| Formula | Symmetry | System | Theory | Result |
|---|---|---|---|---|
| Ti5Mo3 | Pmm2 | Ta substituting for Ti (site 1 of 4), 1 in 20 | HSE06 | mean density of states in a window of roughly ±0.4 eV centred on EF 0.942 states/eV per atom |
| MoCo2Ni | I-4m2 | - | r2SCAN | mean density of states in a window of roughly ±0.4 eV centred on EF 0.755 states/eV per atom; spin polarization P close to the Fermi level -5.91 %; maximum local spin moment 1.438 Bohr magnetons |
| Ti6Co2NiPd3 | Cmmm | - | HSE06 | mean density of states in a window of roughly ±0.4 eV centred on EF 0.758 states/eV per atom |
| PdNi5Se8 | I-4m2 | neutral native Se interstitial (Se_i), 28-atom cell | r2SCAN | mean density of states in a window of roughly ±0.4 eV centred on EF 0.545 states/eV per atom |